DFT results

formula; case; method; remark; isotropic component of the aluminum-27 hyperfine interaction [MHz]; ²⁷Al anisotropic hyperfine constant b (A∥ = a + 2b) [MHz]
wurtzite aluminium nitride; nearest-neighbor Ga_Al–V_Al pair, charge -2, spin 1/2, about Cs symmetry, nucleus: Al with 4 N at 1.86 to 1.90 Å, 1.86 Å from the atom with the most spin, mean of 2 alike; DD-PBE0 on HSE06 geometries; the isotropic part lacks core polarization; -28.9; 1.29